{"compound": "gas-phase reaction WCl(OH)5 → W(OH)5 + Cl", "method": "ωB97M-V//PBE0-D3(BJ)", "bond dissociation enthalpy at 298 K [kJ/mol]": 266.4, "Gibbs energy of reaction at 298 K and 1 bar [kJ/mol]": 225, "Gibbs energy of reaction at 500 K and 1 bar [kJ/mol]": 197, "Gibbs energy of reaction at 700 K and 1 bar [kJ/mol]": 170}
{"compound": "gaseous SeH(NMe2)", "method": "PBE0-D3(BJ)", "Se-H distance (centre to ligand) [Å]": 1.487, "Se-N distance (centre to ligand) [Å]": 1.839, "intrinsic atomic orbital charge on the central Se [e]": 0.14, "Bader charge on the central Se [e]": 0.45}
{"compound": "a-Si3N4 with 4.3 NH2/nm² and 4.3 NH/nm²", "system": "reaction N-H* + HfCp(NMe2)3 → N-Hf(C5H5)(NMe2)2* + HNMe2 (HfCp(NMe2)3 = (cyclopentadienyl)tris(dimethylamido)hafnium) at a full inhibitor layer of methanesulfonic acid (bound by MeSO3H + NH2* → CH3SO3* + NH3; 3.4 per nm²), less one molecule per cell,, supercell area 1.16 nm², p_gas = 10 Pa", "method": "transition-state theory on optB88-vdW//r2SCAN+rVV10", "remark": "not checked against measurements; a spectator ligand has slipped on or left its metal; its edge-sharing tetrahedra may be unusually reactive; no saddle was found; one patch of a glass that a learned potential made; the products lie above the transition state; the slab has a lower form; with estimated vibrations", "log10 of the net rate per site in s⁻¹, ignoring competing reactions (150 °C)": -14.8, "log10 of the net rate per site in s⁻¹, ignoring competing reactions (250 °C)": -12.8, "log10 of the net rate per site in s⁻¹, ignoring competing reactions (350 °C)": -11.4}
{"compound": "a free-standing (-111) film of 2 cation layers cut from monoclinic (P21/c) HfO2", "system": "bare", "method": "HSE06 on r2SCAN+rVV10 geometries", "remark": "not checked against measurements; the k-mesh can miss a band edge", "ionisation energy (mean of both faces) [eV]": 7.48, "electron affinity (mean of both faces) [eV]": 2.08, "computed band gap (counting any surface states) [eV]": 5.40}
{"compound": "gas-phase dissociative electron attachment e⁻ + Si(SiMe3)F2 → SiF2 + SiMe3⁻", "method": "CCSD(T)//ωB97X-D3(BJ)", "remark": "not checked against measurements", "thermochemical threshold energy at 0 K [eV]": 0.43}
{"compound": "titanium at the symmetric [-111] tilt boundary Σ7 (321) of bcc molybdenum", "system": "substituted for Mo, areal solute concentration 5.38 atoms/nm²", "method": "LAK + Landauer transport", "remark": "the same calculation in r2SCAN missed its lab check on pure metals' clean boundaries; the solute hardly binds there; the solute's site lies off the boundary plane; the solute changed the boundary's structure; may not be converged", "specific resistance added to the clean boundary's [fΩ m²]": 0.154, "specific resistance [fΩ m²]": 0.956, "mean electron reflection probability [%]": 52.3, "Landauer conductance per area [×10¹⁵ S/m²]": 0.5473}
{"compound": "a-InGaZnO4 (low density, 4.75 g/cc)", "system": "Zn atom (neighbours O at 1.87, 1.90 and 1.95 Å; nearest metal Ga at 3.21 Å), non-defective cell, melt-quench realization 4", "method": "HSE06 ΔSCF on r2SCAN geometries", "remark": "not checked against measurements; a learned potential made the glass", "core-level Zn 2p binding-energy shift (relative to its element's mean in the defect-free film) [eV]": 0.46}
{"compound": "orthorhombic AlYGe", "space_group": "Cmcm", "system": "structure optimized with r2SCAN, axes chosen so that b > c > a", "method": "r2SCAN + SOC", "ballistic conductance per area (across the (111) plane) [×10¹⁵ S/m²]": 0.398}